First-principles data

[LDA on r2SCAN+rVV10 geometries] polar o-phase (Pca21) HfO2 (100) film with 6 layers of metal ions and vacuum on both sides, polar axis along c, 1×2 supercell, clean surfaces, 2 La substituting for Hf in the second cation layer, 1 O vacancy, both per 51 Å² supercell (remark: not checked against measurements; includes a move of the O vacancy to the surface): energy of solution of lanthanum from hexagonal La2O3, forming monoclinic HfO2 = 0.262 eV per La, ΔE_vac(doped) − ΔE_vac(undoped) with ΔE_vac taken as dopant-side face minus far face = -0.09 eV
[DFT (PBEsol)] (2×1) reconstruction of clean Si(001), band of the bend of SiH bonded to C and two Si (the 3rd highest in wavenumber of 3 such; one mode per cell) at the reacting site after the step Si2H6(g) → Si2H5* + H* (at the two atoms of one dimer (bare Si and bare C)), cell covering 2.4 square nanometres (remark: not checked against measurements; the product may have lower forms; rough, from few k-points): IR intensity per cell summed over both in-plane directions = 210 km/mol
[r2SCAN+rVV10] a free-standing (011) film of 8 cation layers cut from polar orthorhombic (Pca21) ZrO2, polar axis c, with 1 H2O taken up on each face and 1 × (H⁺ taken off on the positive face and H⁺ added on the negative face) per 38 Å² cell (remark: not checked against measurements): out-of-plane distance between metal-ion layers 7 and 8, numbered from the positively poled face = 1.659 Å
[r2SCAN+rVV10] 4H-SiC(0001), with one H on each top Si atom, after adsorbing 3.1 HF per nm², reaction HF(g) → HF(surface, split or whole), simulation cell with a 0.98 nm² cross-section parallel to the surface (remark: this method missed its lab check on metals; a rebuilt layer, which a real surface needn't reach; on the hexagonally stacked one of this polytype's two terraces): average ΔE of reaction over the coverage range from zero to the present coverage = -1.04 eV, mean reaction energy between 2.0 nm⁻² and this coverage = -1.13 eV
[PBE0-D3(BJ)//ωB97X-D3(BJ)] gaseous Ni(CO)(PMe3), name: carbonyl(trimethylphosphine)nickel (remark: not checked against measurements; the double hybrid and the other functionals disagree): VIE = 6.23 eV, adiabatic ionization energy (AIE) = 6.02 eV
[r2SCAN meta-GGA] a-InGaZnO4, Ga atom (with a share of the trapped electrons; neighbours O at 1.90, 1.92 and 1.94 Å; nearest metal Zn at 2.59 Å; 3.98 Å from the defect) at an O vacancy holding one H (charge -1; as H on metal; the missing O was bonded to 1 In, 2 Ga and 1 Zn; nearest metals Ga at 1.8 Å, Ga at 2.1 Å, In at 2.3 Å, Zn at 2.4 Å and In at 3.7 Å) (remark: not checked against measurements; a learned potential made the glass; metals trap two of the electrons, and in HSE06 such forms are almost never as stable as charge +1; without the cell's charged background, about 0.2 eV higher per unit of positive charge; with the core hole its sign may differ): Ga 1s binding energy shift in the initial-state approximation, relative to the Ga mean in the pristine film = 0.05 eV, Ga 1s binding energy shift in the initial-state approximation, relative to the same atom without the defect = 0.03 eV
[r2SCAN meta-GGA] Cl substitutional for Al at the θ-CuAl2 (211) twin boundary, substitutional at the most compressed Al site, one solute per 0.74 nm² (remark: not checked against measurements): E_seg vs. substitutional solute in bulk CuAl2 (E_seg < 0: segregation favored) = -0.17 eV
[HSE06 hybrid DFT] β-Si3N4 (P6_3/m, no. 176), Pd at the Si position, overall spin moment 3 μB when the defect charge is -1, 2 μB when it is -2 (remark: the spin is unsure; such energies were too low in their lab check): vertical optical emission energy, conduction band to defect, charge -1 before capture = 2.42 eV, vertical absorption energy for exciting an electron from the defect at charge -2 to the conduction band = 3.82 eV, E_em for hole capture at q = -2 (vertical, if radiative) = 1.95 eV, vertical photoionisation energy for hole release from charge state -1 = 3.35 eV
[PBE0-D3(BJ)//ωB97X-D3(BJ)] polar dissociation of an isolated MnOCl molecule to MnO⁺ and Cl⁻ by electron impact (remark: not checked against measurements): thermodynamic threshold energy at 0 K = 8.83 eV
[HSE06 on r2SCAN geometries] GaN (space group P63mc) doped with 2.7×10²¹ cm⁻³ Sn (6.25% of the Ga sublattice), periodically repeated neutral dopants, lattice constants fixed at the undoped r2SCAN values, no SOC (remark: not checked against measurements): root-mean-square matrix element for electron scattering by dopants, multiplied by the cell volume, at wavevector transfer 0.61 Å⁻¹ and 1.21 eV from the band edge = 140 eV Å³
[scalar-relativistic Hartree-Fock] pair of neutral Nb and Xe atoms in vacuum, lowest state found, E(AB) − E(A) − E(B) (remark: not checked against measurements): two-body interaction energy at 2.4 Å separation = 2.124 eV, two-body interaction energy at 2.6 Å separation = 1.080 eV, two-body interaction energy at 2.8 Å separation = 0.575 eV, two-body interaction energy at 3 Å separation = 0.333 eV
[r2SCAN+rVV10 with HSE06 band edges] In4AsP3 (P-43m, no. 215), Ge at the P position, alloy with ordered site occupancies, growth conditions best suited to forming the defect, μ_Ge − μ_Ge(elemental) = 0 eV, μ_P − μ_P(elemental) = -0.7 eV (remark: the defect may not keep this charge in a larger cell; not checked against measurements): defect formation energy at the valence band maximum (q = +2) = 1.86 eV, defect formation energy at the valence band maximum (q = +1) = 1.40 eV
[r2SCAN meta-GGA] ZnO (space group P63mc) doped with 2.6×10²¹ cm⁻³ Sb (6.25% of the Zn sublattice), periodic array of neutral dopants, at the undoped r2SCAN lattice, site symmetry 1, no spin-orbit coupling (remark: not checked against measurements; another form is close in energy, and other methods may prefer it): mean energy of the Sb p level in the conduction band (above the valence band edge) = 3.99 eV, bottom of the Sb p level in the conduction band (above the valence band edge) = 3.03 eV, top of the Sb p level in the conduction band (above the valence band edge) = 5.42 eV, filling of the Sb p level in the conduction band = 0.0 %, share on Sb of the Sb p level in the conduction band = 35 %
[r2SCAN meta-GGA] antimony-doped wurtzite GaN (8.33% of cation sites), zero stress, one Ga44Sb4N48 special quasirandom structure (SQS) (remark: not checked against measurements): lattice parameter a = 3.225 Å, c = 5.250 Å
[DFT (PBEsol)] B at the (11-22)[1-100] symmetric tilt grain boundary of hcp Ru, 1 solute atom per 0.95 nm² (remark: the same calculation in r2SCAN missed its lab check): ΔE_seg for the lowest-energy segregation site, bulk Ru interstitial reference (negative = attractive) = -1.62 eV
[r2SCAN ΔSCF] amorphous Ga2O3, Ga atom (with a share of the trapped electrons; neighbours O at 1.87, 1.87 and 1.88 Å; nearest metal Ga at 2.36 Å; 4.85 Å from the defect) at an O vacancy holding one H (charge -1; as H on metal; the missing O was bonded to 3 Ga; nearest metals Ga at 1.6 Å, Ga at 1.9 Å, Ga at 2.4 Å, Ga at 3.2 Å and Ga at 3.5 Å) (remark: not checked against measurements; a learned potential made the glass; metals trap two of the electrons, and in HSE06 such forms are almost never as stable as charge +1; without the cell's charged background, about 0.2 eV higher per unit of positive charge): ΔE_B(Ga 2p) with respect to the pristine-film Ga average = -0.62 eV